Computed values

The Al_i defect in O6Si2Sn (C2/c, monoclinic) was studied in r²SCAN, against HSE06's band edges, where its deepest defect energy level (above the VBM or below the CBM, whichever is closer) equals 2.15 eV.
The Ga_i defect in GeIn4S4 (Pa-3, cubic) was studied in r²SCAN, against HSE06's band edges, where its deepest defect energy level (above the VBM or below the CBM, whichever is closer) equals 0.97 eV.
The Cs_Ba defect in BaO6Te2 (Cmcm, orthorhombic) was studied in r²SCAN, against HSE06's band edges, where its deepest defect energy level (above the VBM or below the CBM, whichever is closer) equals 0.89 eV and its dopant acceptor ionization energy EA − EV equals 0.89 eV.